PBE0 gives Al₂ScYN₄ (space group Pmm2) (-1.5% biaxial strain in the (100) plane) a theoretical min. direct gap of 2.825 eV. DFT (PBE) predicts that a sheet of tin monoxide has a lattice constant a of 3.849 Å, an average nearest-neighbor distance ⟨dNN⟩ of 2.257 Å and a geometric thickness (center to center of the outermost atoms) of 2.359 Å. DFT (PBEsol) gives Si2ZrTiO8 (space group Pmm2) a theoretical density of 4.067 g/cm^3, an average nearest-neighbor distance ⟨dNN⟩ of 1.824 Å, a lattice constant a of 2.921 Å, a lattice constant b of 3.580 Å, a unit-cell edge length c of 12.62 Å and a ⟨d⟩ from the Si site to its 4 NNs of 1.789 Å. rigid-ion Morse (force field) predicts that ZnMg₃O₄ (space group Cmmm) (-1.6% uniaxial strain along [010]) has a volume of 9.3 Å³ per atom.